DFT results

[r2SCAN] HfFeRuSn (F-43m), at 300 K: frequency below which heat is carried (50%) = 90 cm-1, frequency below which heat is carried (90%) = 166 cm-1
[r²SCAN+rVV10] AuSiF6 (P-1): theoretical band gap = 1.51 eV
[r2SCAN] TlRaIO6 (P312), evaluated at temperature T = 300 K: frequency below which heat is carried in 100 nm grains (50%) = 40 cm-1, frequency below which heat is carried in 100 nm grains (90%) = 186 cm-1
[r²SCAN+rVV10] Be2(BO3)(OH)·H2O (P1) (remark: without LO-TO splitting): highest zone-center phonon frequency = 3616 cm⁻¹
[r2SCAN] Ca2AlRhO5 (Cmc21): elastic constant (C44) = 62.6 GPa, elastic constant (C55) = 51.5 GPa, elastic constant (C66) = 70.2 GPa
[r2SCAN] AuSb2 (Pa-3): highest mode slope = 2.4 cm-1/GPa, highest mode Gruneisen parameter = 1.20, least Gruneisen parameter of modes from 50 cm-1 = 0.2, bulk modulus = 81 GPa
[HSE06] DyCdGa (P-62m): undoped Seebeck coefficient with scattering by density of states (300 K) = 2 μV/K, undoped Seebeck coefficient with scattering by density of states (600 K) = 5 μV/K, undoped Seebeck coefficient with scattering by density of states (900 K) = 5 μV/K
[HSE06] MgNiO2 (I41/amd): electronic permittivity = 3.98, refractive index = 1.99, birefringence = 0.081, reflectance below the gap = 0.110, electronic polarisability = 4.37 Å³ per formula unit